Simulation summary

With r²SCAN, we obtain for an O atom (bonded to 4 Zn at 1.95 to 2.03 Å) in low-density non-crystalline InGaZnO4 (mass density 4.75 g/cm³) (pristine structure from quench run 2) (remark: such values missed their lab check; a learned potential made the glass) a C_Q(¹⁷O) of 3.13 MHz and an electric field gradient asymmetry parameter of 0.52.